First-principles data

Hg3Cd3S4Te2 in P3m1, point defect As_Te (site 1 of 2), on 1 of 6 sublattice sites / PET-OMat-S+D3(BJ) (machine-learned potential) / substitutional energy 0.71 eV
HfSeTe in Pm / r²SCAN+D3(BJ) / mean interlayer distance 6.604 Å
ZrHf4S4Se6 in Cm, ultrathin sheet, 1 ML / HSE06+D3(BJ) / EA 4.90 eV
Ag3AuY2 in P4mm / PBEsol / theoretical energy band gap 0.00 eV
PtIrZr4 in P4/mcc / r²SCAN+SOC (remark: doubtful: it includes the strain energy of another functional's geometry) / formation energy -0.78 eV per atom
VMoSe4 in Pm, ultrathin sheet, 1 ML / r2SCAN (remark: doubtful: it includes the strain energy of another functional's geometry) / formation energy -0.73 eV per atom
Sn6PtFeSr2 in Amm2 / r2SCAN (remark: doubtful: it includes the strain energy of another functional's geometry) / SrFeSn3–SrPtSn3 mixing energy (I4mm endmembers as reference) 26.87 meV atom⁻¹
Hf2WTiO8 in Immm, (010) surface, 10.0 Å film / SevenNet-l3i5 (machine-learned potential) / γ_surf 0.85 J/m^2
Al3GaAs2Sb2 in R3m, point defect Si_As (next to 4 Al), on 1 of 8 sublattice sites / rev-vdW-DF2 / theoretical E_LUMO − E_HOMO 0.000 eV
Mn3Ca2O8 in C2/m / r2SCAN (remark: not the ground state) / formation energy -2.53 eV per atom
K3F2Br in Immm, (010) surface, 13.1 Å thick film / r²SCAN+SOC (remark: doubtful: it includes the strain energy of another functional's geometry) / γ_surf 0.23 J/m^2
Al5Ni2Co2Ir in P4mm, (110) surface, 4.1 Å thick film / PBEsol / net spin moment 0.04 μ_B/atom